With DFT-r2SCAN, we obtain for CdS (P63mc) (wurtzite structure, in tension along [0001], other stresses relaxed) (remark: not checked against measurements) a critical engineering strain ε_c at peak tensile stress of 16.9 %.
Calculations on heavily copper-doped ZnSe (F-43m, 1.4×10²¹ dopant atoms/cm³ on 6.25% of the zinc sites) (periodic dopants in the neutral charge state, lattice vectors of the r2SCAN-relaxed undoped host, spin-orbit effects omitted) with HSE06 on r2SCAN geometries (remark: not checked against measurements) yield a shift of the valence band maximum on doping, referenced to the host atomic cores of 0.250 eV, an unfolded weight at the valence band edge E_v of 79 %, a Cu share of the VB edge of 15 %, a doping-induced conduction band edge shift (aligned at the host cores) of 0.075 eV, a remaining spectral weight at the bottom of the conduction band of 99 % and a Cu character of the CBM of 1.8 %.
With DFT-r2SCAN, we obtain for Bi substituting for C in ditungsten carbide (P-31m) (lowest-energy inequivalent site) a Bi Bader charge of -0.01 e, a Bi site moment, m(Bi) of 0 μB, a defect relaxation volume of 20.4 Å^3, a closest Bi-W contact of 2.52 angstrom and a closest Bi-C contact of 2.99 angstrom.
With DFT-HSE06, we obtain for V_O near the interface of HfO2/SiO2 on Si0.75Ge0.25(001) pseudomorphically strained to Si (0.7 Å into the amorphous SiO2 from interface 1, the upper (001) face of Si0.75Ge0.25 against SiO2, total charge 0, reaction: Si-Si + HF → Si-F + H-Si) (remark: one path at one site in one model; the products have a lower arrangement; not checked against measurements) a barrier height for the reverse reaction of 2.80 eV and a reaction energy (negative = exothermic) of -1.55 eV.
Calculations on Ir in an interstitial position in baddeleyite-type hafnia (charge 0, spin 1/2, about C1 symmetry, nucleus: Ir with 4 O at 2.07 to 2.47 Å and 4 Hf at 2.51 to 2.83 Å, part of the defect and with the most spin) with DD-PBE0 on HSE06 geometries (remark: this charge is never the stable one) yield a spin density integrated over the atom's Voronoi cell of 0.572 electrons.
With DFT-PBEsol, we obtain for Ta at the coincidence interface of Ir(111) with O-terminated α-quartz SiO2(0001) (one solute atom per 0.83 nm², matched at 13:4 surface cells, rotated by 13.9°, SiO2 strained by -0.4% and -0.4%) (remark: the same calculation in r2SCAN missed its lab check; an idealized interface, with no sites tried inside the SiO2; the partner has distorted; may depend strongly on the coverage; the fracture surfaces are metastable; the bare oxygen-rich face may have a lower form) a Rice-Wang change in work of separation per solute atom, solute on the Ir fracture surface (negative if embrittling) of 1.48 eV.
With DFT-r2SCAN, we obtain for an interfacial N dangling bond backed by two Si and one Ga, with F added, in Si3N4 on the polar faces of GaN (depth 1.1 Å in a-Si3N4 from interface 1 with the Ga face (0001) of GaN) (remark: one site in one model; one charge is only metastable; the glass itself may hold the carrier; a lower structure may be missing; a nearby site is lower; a lower state of another sort isn't counted; the defect moves or rebonds away from this site; the carrier is trapped on other atoms nearby; the same calculation in HSE06 missed its lab check) an ε(+1/0) − E_VBM, GaN of -0.12 eV.
Calculations on a substitutional Se impurity complexed with a substitutional Sn impurity in silicon (charge +1, spin 1/2, about C3v symmetry, nucleus: Si with 4 Si at 2.35 to 2.36 Å, 3.7 Å from the atom with the most spin, mean of 6 alike) with DFT-HSE06 (remark: probably depends on the cell's size; the isotropic part lacks core polarization) yield an isotropic part of the ²⁹Si hyperfine tensor of -13.7 MHz and an anisotropic ²⁹Si hyperfine constant b (A∥ = a + 2b) of -0.77 MHz.
Calculations on the reaction of [Zr(OH)2(H2O)6]²⁺ with C9H7NO in water to give [Zr(C9H6NO)(OH)(H2O)4]²⁺ and 3 H2O (ligand, in any protonation state: 8-hydroxyquinolinate) with ωB97M-V/C-PCM//B3LYP-D4 with no outer waters (remark: not checked against measurements, and ωB97M-V/SMD's mean absolute error on binding constants is 9.3 log units) yield a logarithm of the equilibrium constant (log_10 K) at 25 °C of 7.9.
Calculations on As substituting for Ge in rutile germania (charge 0, spin 1/2, about D2h symmetry, nucleus: As with 6 O at 1.93 to 1.96 Å, part of the defect and with the most spin) with r2SCAN on HSE06 geometries (remark: this charge is never the stable one) yield a spin density integrated over the atom's Voronoi cell of 0.265 electrons.
Calculations on the reaction Rh(C2H4)2(acac)* + O* → Rh(CH3C(O)CHC(CH2)O)(C2H4)2* + OH* on Rh(111) precovered with 7.6 O per nm² (1.57 nm² cell, acac: acetylacetonate) with optB88-vdW//rev-vdW-DF2 (remark: the same calculation in rev-vdW-DF2 missed its lab check on clean surfaces' barriers; the layer has a lower arrangement that the search missed; the layer rearranges into a higher form than its reference, and a lower one may exist; the search may have missed a lower arrangement of the layer; it binds differently on the clean surface; the clean surface's cell may differ in width) yield a ΔΔE_TS (covered − clean, each vs. gas phase) of 1.87 eV.
With DFT-r2SCAN, we obtain for a freestanding 1.12 nm (111) film of ruthenium aluminide (Pm-3m) (13 atomic planes, Al termination on each side, ordered F adsorption on the top surface at 6.5 atoms nm⁻²) (remark: not checked against measurements) a surface binding energy per adsorbed F atom with respect to ½ F2 (negative if favourable, not ZPE-corrected) of -4.29 eV.
With binary-encounter-Bethe (BEB) theory on G0W0 levels//ωB97X-D3(BJ), we obtain for gaseous CF3CH2I (name: 1,1,1-trifluoro-2-iodoethane) (remark: not checked against measurements) an electron energy at the ionization cross section maximum of 83 eV.
With RPBE//rev-vdW-DF2, we obtain for the surface reaction CH3CH2I(ads) → CH2CH2I(ads) + H(ads) on Cp-covered Mo(110) (2.3 Cp nm⁻²) (slab area 1.75 × 10⁻¹⁴ cm² per cell) (remark: an adsorbed state may be short-lived; the saddle is mainly another motion than the bond's breaking; further bonds break past the saddle) a reverse activation energy relative to the separately adsorbed products of 0.02 eV.
With DFT-r2SCAN, we obtain for Cu on Ti's site in anatase TiO2 (I41/amd) (net spin 4 μB at charge +1 and 3 μB at charge 0) (remark: the same atoms are lower as another defect; from an extrapolated curve; such barriers missed their lab check, and real ones can be far lower) a height of the crossing point above the initial-state minimum in the configuration coordinate diagram, electron capture at q = +1 of 0.93 eV and an activation barrier for capture of an electron at charge +1, Marcus model of 0.87 eV.
Calculations on an In atom (bonded to 6 O at 2.09 to 2.40 Å) in amorphous In-Ga-Zn oxide (In:Ga:Zn = 3:2:1) (defect-free, quenched sample 5) with HSE06 on r2SCAN geometries (remark: such values missed their lab check, which had only other elements; a learned potential made the glass) yield a ¹¹⁵In NMR quadrupolar coupling parameter C_Q of -164 MHz.